Calculated properties

TM predicts that AlB₂GaN₄ (space group No. 8) (-1.6% biaxial strain parallel to (100)) (remark: doubtful: the cell isn't fully relaxed) has a theoretical lowest direct bandgap of 3.906 eV.

evGW0@PBEsol gives NaAgCdGeO4 (space group I-4) a theoretical lowest direct bandgap of 2.389 eV.

PBEsol gives germanium(IV) sulfide (GeS₂) (space group No. 43) (uniaxial [010] strain of +1.6%, laterally clamped) a lowest optical-branch frequency at the BZ center (negative for an imaginary mode) of 30.12 cm^-1.

PET-MAD-S 1.6 (machine-learned potential) predicts that S₆Se₂Sn₃Zr (space group No. 166) has a formation enthalpy of -0.80 eV per atom.